Calculated properties

| Formula | Symmetry | System | Functional | Remark | Result |
|---|---|---|---|---|---|
| bare C54-phase TiSi2(001) | - | tricarbonyl(trimethylenemethane)ruthenium adsorbed on a full inhibitor layer of butylphosphonic acid (bound by BuPO3H2 → PC4H10O3* + H*; 3.8 per nm²), surface cell area 1.57 nm² | transition-state theory on rev-vdW-DF2//r²SCAN+rVV10 | not checked against measurements; the slab has a lower form; with estimated vibrations | Arrhenius activation energy of molecular desorption (250 °C) 0.51 eV; log10 of the rate constant of molecular desorption in s⁻¹ (150 °C) 11.5; log10 of the rate constant of molecular desorption in s⁻¹ (250 °C) 12.7 |
| theta-alumina | - | H in an interstitial position, charge 0, spin 1/2, about Cs symmetry, nucleus: Al with 6 O at 1.85 to 2.01 Å, 4.01 Å from the atom with the most spin, mean of 2 alike | r²SCAN on HSE06 geometries | this charge is never the stable one | quadrupole coupling eQVzz/h of ²⁷Al 2.88 MHz; net spin on the atom (in its Voronoi cell) 0.005 electrons |
| amorphous InGaZnO4 of low density (4.75 g/cm³) | - | Zn atom (neighbours O at 1.83, 1.88 and 1.88 Å; nearest metal Zn at 2.95 Å; 2.43 Å from the defect) at an O vacancy (charge +2; the missing O was bonded to 2 In and 1 Zn; nearest metals Zn at 2.4 Å, Zn at 2.8 Å, In at 2.9 Å, Ga at 3.9 Å and Zn at 4.0 Å) | HSE06 on r²SCAN geometries | such values missed their lab check; a learned potential made the glass; includes a lasting rearrangement of the glass | quadrupole coupling C_Q of ⁶⁷Zn 55.3 MHz; field-gradient asymmetry η 0.36 |
| D022 tantalum trialuminide | - | D0_22 structure | TASK | not checked against measurements | ballistic conductance per area (across the (001) plane) 0.120 ×10¹⁵ S/m²; ballistic conductance per area (across the (100) plane) 0.111 ×10¹⁵ S/m²; ballistic conductance per area (across the (110) plane) 0.108 ×10¹⁵ S/m²; ballistic conductance per area (across the (101) plane) 0.117 ×10¹⁵ S/m²; ballistic conductance per area (across the (111) plane) 0.113 ×10¹⁵ S/m²; ballistic conductance per area (mean over all planes) 0.118 ×10¹⁵ S/m² |
| amorphous In-Ga-Zn oxide (In:Ga:Zn = 1:3:2) | - | O atom (bonded to 1 In, 1 Ga and 1 Zn; 3.34 Å from the defect) at interstitial H (charge +1; as a hydroxyl; nearest metals Ga at 2.3 Å, Zn at 2.4 Å, Ga at 3.3 Å, Zn at 3.3 Å and Zn at 3.4 Å) | r²SCAN | such values missed their lab check; a learned potential made the glass | quadrupole coupling C_Q of ¹⁷O 4.31 MHz; field-gradient asymmetry η 0.16 |
| the gas-phase abstraction Ru(PhEt)(chd) + CH3 → Ru(cyclo[CH2CHCHCHCHCH])(PhEt) + CH4 | - | PhEt: ethylbenzene, chd: 1,3-cyclohexadiene | ωB97M-V//ωB97X-D3(BJ) | - | Eckart tunneling factor at the highest transition state (100 °C) 5.4; Eckart tunneling factor at the highest transition state (200 °C) 2.7; Eckart tunneling factor at the highest transition state (300 °C) 2; Eckart tunneling factor at the highest transition state (400 °C) 1.6 |
| a 4-layer stack of InSe in AbbA BccB CbbC BaaB stacking | - | sites lettered from the bottom, anions in capitals | LDA | not checked against measurements | mean electrostatic potential at layer 2's atoms minus layer 1's (from the bottom) 3.0 mV; mean electrostatic potential at layer 3's atoms minus layer 2's (from the bottom) 4.6 mV; mean electrostatic potential at layer 4's atoms minus layer 3's (from the bottom) -32.4 mV |
| bixbyite In2O3 | Ia-3 | vanadium (V, which isn't a vacancy) on In's site, on the In site with 6 O neighbours at a mean 2.19 Å, net spin 0 μB at charge +2 and 1 μB at charge +1 | HSE06 | such barriers missed their lab check, and real ones can be far lower | classical capture barrier from the configuration-coordinate curves (electron capture at charge +2) 0.00 eV; Marcus capture barrier (electron capture at charge +2) 0.00 eV |
| amorphous HfO2 surface at a coverage of 6.7 OH per nm² | - | C atom (bonded to H, 2 C and Mg; one of 6 alike) of intact adsorbed MgCp2, coverage = 0.84/nm2 | PBEsol ΔSCF on r²SCAN+rVV10 geometries | its lab check passed, but had no case like this; one small patch, and a learned potential made the glass; partly dissociated, with a bond stretched by over 18% | core-level C 1s binding energy (from the vacuum level of the adsorbate-free surface, calibrated to one measured line) 288.10 eV |
| interstitial H in amorphous In-Ga oxide (In:Ga = 2:1) | - | mean over sites | r²SCAN | a learned potential made the glass; not checked against measurements; leaves out levels buried in the valence band, so may be too shallow; some of its traps are shallow in r2SCAN, and may ionise in a larger cell | filled Kohn-Sham defect level relative to the conduction band minimum (charge -1, as a hydroxyl beside two trapped electrons) -0.28 eV |
| interstitial O near the interface of orthorhombic HfO2(100) on amorphous SiO2 | - | 6.2 Å into the amorphous SiO2 from interface 2, bonded to 2 Si at charge 0, bonded to 2 Si at charge -2 | HSE06 | one site in one model; the defect moves or rebonds away from this site; its depth differs with its charge | net spin moment (charge state -1) 1 μB; length of the O atom's shortest bond, to Si (charge state -1) 1.593 Å; intrinsic atomic orbital (IAO) charge of the O atom (charge state -1) -0.91 e; largest Hirshfeld spin of one atom, on O (charge state -1) 0.81 μB |
| zinc-blende gallium arsenide | - | N-H pair (N_As–H_i), most stable geometry for each charge state | HSE06 | - | transition level above the valence band top at a hydrostatic volume change of -1.5% (+1/0) 0.993 eV; transition level above the valence band top at a hydrostatic volume change of +1.5% (+1/0) 1.024 eV; transition level above the valence band top at -2% biaxial strain in the (001) plane in the most favourable orientation (+1/0) 0.904 eV; transition level above the valence band top at +2% biaxial strain in the (001) plane in the most favourable orientation (+1/0) 0.895 eV; transition level above the valence band top at -1% strain under uniaxial stress along [110] in the most favourable orientation (+1/0) 0.935 eV; transition level above the valence band top at +1% strain under uniaxial stress along [110] in the most favourable orientation (+1/0) 0.974 eV |
| amorphous In-Ga-Zn oxide (In:Ga:Zn = 2:1:1) | - | Ga atom (bonded to 4 O; 3.40 Å from the defect) at an O vacancy (charge +2; the missing O was bonded to 2 In and 1 Zn; nearest metals In at 2.5 Å, In at 2.5 Å, Zn at 2.6 Å, Ga at 2.7 Å and Ga at 3.4 Å) | r²SCAN | such values missed their lab check; a learned potential made the glass | quadrupole coupling C_Q of ⁷¹Ga 11.5 MHz; field-gradient asymmetry η 0.11 |
| InP | F-43m | coherent twin boundary on (111), a rotation twin, repeated every 34 Å | r²SCAN | not checked against measurements; a shift away from the gap comes only from the repetition | calculated band gap narrowing -0.005 eV; valence band edge relative to the perfect crystal's 0.005 eV; conduction band edge relative to the perfect crystal's 0.010 eV |
| a-InZnO (In:Zn = 1:5) | - | Zn atom (bonded to 4 O; 2.51 Å from the defect) at interstitial H (charge -1; as a hydroxyl; nearest metals Zn at 2.4 Å, Zn at 2.5 Å, Zn at 2.5 Å, Zn at 2.5 Å and Zn at 2.6 Å) | r²SCAN | not checked against measurements; a learned potential made the glass; it may ionize in a larger cell; metals trap two of the electrons, and in HSE06 such forms are almost never as stable as charge +1; without the cell's charged background, about 0.2 eV higher per unit of positive charge; with the core hole its sign may differ | initial-state Zn 1s binding-energy shift (relative to its element's mean in the defect-free film) 0.11 eV; initial-state Zn 1s binding-energy shift (relative to the same atom without the defect) -0.14 eV |
| monoclinic NbCl4 (niobium tetrachloride) | #12 | - | rev-vdW-DF2 | - | highest phonon frequency, without LO-TO splitting 412 cm-1; zero-point energy 0.036 eV/atom; vibrational entropy at 298 K per mole of formula units 161.9 J/(mol K) |
| amorphous SiOCN with 11% H (modelled as Si40O40N18C10H14) | - | one H2O molecule, at one cell's bottleneck, in a ring of 9 Si, 2 C, 2 N and 5 O atoms, centred 2.24 Å from the nearest atom of the undisturbed glass, closest contact O to H 2.26 Å, at the transition state | r²SCAN+rVV10 | the glass is a bond-switching model; for the intact gas, which may also react with the glass | Bader charge of the molecule 0.00 e; longest bond length in the molecule 0.969 Å; largest displacement of an atom of the glass 0.71 Å; strain energy of the glass 0.24 eV |
| hexagonal gallium nitride | - | B-B pair (B_Ga–B_Ga), charge +1, spin 1/2, about C1 symmetry, nucleus: B with 3 N at 1.52 to 1.53 Å, part of the defect, 2.92 Å from the atom with the most spin | PBEsol on HSE06 geometries | - | isotropic ¹¹B hyperfine coupling a 0.43 MHz; axial ¹¹B hyperfine coupling b (A∥ = a + 2b) 0.57 MHz; quadrupole coupling eQVzz/h of ¹¹B 3.34 MHz; net spin on the atom (in its Voronoi cell) 0.002 electrons |
| Si(001)-(2×1) with no spectator adsorbates around the reaction site | - | reaction GeH2C4H9* → GeH2* + H* + CH2C(CH3)2(g) (β-hydride elimination; the group's β H atom goes to a surface Si atom that is three or more bonds from its site) at the two atoms of one dimer (Si-GeH2C4H9 and Si-H), 2.36 nm² supercell | rev-vdW-DF2//r²SCAN+rVV10 | not checked against measurements | reaction energy (to the separated products) 1.88 eV |
| two MnP-type NiSi(010) electrodes joined by 7 O atoms per nm² | - | written bottom/top, parallel close-packed rows | PBEsol | the same calculation in r2SCAN missed its lab check; an idealized interface | work of separation (at the weakest cut) 2.08 J/m² |
| 180° domain wall parallel to (10-10) in CdS (wurtzite, P6_3mc) | - | zigzag 180° wall with IDB* atomic structure, -3% biaxial strain ⊥ P_s | LDA on r²SCAN+rVV10 geometries | not checked against measurements | wall energy 151 mJ/m²; barrier for the whole wall to move one step 278.1 mJ/m² |
| phosphosilicate glass with one P to eight Si (modelled as Si32P4O74) | - | reaction Si-O + HBr → Si-Br + H-O of one molecule with one Si-O bond, at one 1.63 Å bond picked for a low product, with the attacked Si bonded to 4 O, and the leaving O to 2 Si at an angle of 137° to the bond | r²SCAN on r²SCAN+rVV10 geometries | not checked against measurements; the glass is a bond-switching model | energy of the molecule beside the bond before it reacts (relative to the free gas and the empty glass) -0.15 eV |
| rock-salt MgO with 1 Be for Mg in 16 formula units | - | (001) film clamped to the lattice of NbN, space group Cm | PBEsol | not checked against measurements | lowest zone-center optical phonon (32-atom cell, no LO-TO splitting) 154 cm-1; highest zone-center optical phonon (32-atom cell, no LO-TO splitting) 713 cm-1 |
| the reaction Al(CH3CH(CH2)CH3)2* + CoCl2* → Al(CH3CH(CH2)CH3)2Cl* + CoCl* on Al/Co-terminated CoAl(110) | - | - | rev-vdW-DF2 | the program warned about an electronic state; the barrier may be too low, as DFT didn't follow the whole path | Co-Cl distance in the transition state (breaking bond) 2.71 Å; Al-Cl distance in the transition state (forming bond) 2.50 Å; magnitude of the transition state's imaginary frequency (rigid slab) 14 cm-1; net Bader charge on the adsorbate in the transition state -0.85 e; zero-point correction to the forward barrier -0.01 eV |
| fluorinated rutile GeO2(110), with 5.6 terminal F and 5.6 bridging F per nm² | - | band of the Ge-F stretch of F bonded to Ge (6 modes per cell), 1.1 nm² surface cell | rev-vdW-DF2 | - | mean length of the stretching bonds 1.737 Å |
| Al | Fm-3m | Sn on Al's site at the 1/2⟨110⟩ 60° dislocation, Burgers vector 1/2⟨110⟩, line along ⟨110⟩, glide plane (111), one defect per 8.5 Å of line | RPBE on PBEsol geometries | the same calculation in r2SCAN missed its lab check | binding energy to the dislocation (positive if they attract) 0.42 eV |
| reaction CH* → C* + H* on Si-terminated TiSi(210) (axes b < c < a) | - | - | rev-vdW-DF2 | this method missed its lab check | activation barrier from the adsorbed reactant 1.45 eV |
| gas-phase dissociation PCl2(NHMe)⁺ → PCl(NHMe) + Cl⁺ | - | - | ωB97M-V//ωB97X-D3(BJ) | not checked against measurements | dissociation energy at 0 K 7.70 eV |
| 2nd Si-N scission intermediate (Si nitride model cluster: Si(NH2)2F-NHSiH3, etchant: H3PO4, solvent: water) | - | 4 further explicit waters, etchant at 1 mol/L, associative path; at this point: adduct | B3LYP-D4/C-PCM | - | Si-N distance (bond to the leaving group) 1.710 Å; Si-O distance (new bond) 1.658 Å; angle between the new bond and the bond to the leaving group 123 degrees |
| gaseous RhBr4 | - | name: rhodium tetrabromide | ωB97M-V without VV10//ωB97X-D3(BJ) | not checked against measurements | mean static electronic polarizability 21.1 Å³ |
| Si0.5Ge0.5(100) surface with OH on the Si atom and H on the Ge atom of every dimer, on alternating sides of the dimer row | - | etch step (*Ge)2(*GeH)Si(OH) + HF(g) → (*Ge)2(*GeH)SiF + H2O(g) (HF replacing OH), Si center, neighbors before reaction O (1.66 Å), Ge (2.39 Å), Ge (2.39 Å) and Ge (2.46 Å), scission of the 1.66 Å bond, 1.22 nm² cell | HSE06-D3(BJ)//r²SCAN+rVV10 | r2SCAN+rVV10 missed its lab check on barriers; one random arrangement of the alloy | activation barrier (from the adsorbed state) 1.20 eV; transition-state energy (relative to the separated reactants) 0.57 eV; reverse barrier (from the adsorbed products) 1.35 eV |
| the aqueous equilibrium [WO2(OH)2(H2O)2] + C6H6O3 ⇌ [WO2(C6H5O3)(OH)(H2O)] + 2 H2O | - | ligand, in any protonation state: maltolate | LC-ωPBE-D3(BJ)/SMD//B3LYP-D4 with no outer waters | not checked against measurements, and ωB97M-V/SMD's mean absolute error on binding constants is 8.1 log units | log10 of the equilibrium constant at 25 °C 8.0 |